DFT results

Task: estimate the PBEsol result for Gd3OSc (Pm-3m) (+2.4% biaxial strain in the (001) plane) (remark: not the ground state; without LO-TO splitting).
Answer: highest phonon wavenumber at q = 0 (without LO–TO splitting) 343 1/cm

Task: estimate the r²SCAN result for AuBiNaRb (Ama2) (remark: without LO-TO splitting).
Answer: highest phonon wavenumber at q = 0 (without LO–TO splitting) 151 1/cm

Q: What does r²SCAN give for double perovskite Ba2ScTaO6 (Fm-3m) (remark: without LO-TO splitting)?
A: The highest phonon wavenumber at q = 0 (without LO–TO splitting) is 812 1/cm.

Q: What does r²SCAN give for HgTe2Zn (P-4m2) (remark: without LO-TO splitting)?
A: The highest phonon wavenumber at q = 0 (without LO–TO splitting) is 178 1/cm.